Calculated properties

GGA-PBE predicts that Ba<sub>3</sub>Pb<sub>3</sub>V<sub>4</sub>S<sub>16</sub> (space group #12) (remark: doubtful: it includes the strain energy of another functional's geometry) has a formation energy of -0.97 eV/atom.
LDA predicts that Cs<sub>4</sub>V<sub>2</sub>S<sub>5</sub> (space group #8) (remark: doubtful: it includes the strain energy of another functional's geometry) has a formation energy of -0.94 eV/atom.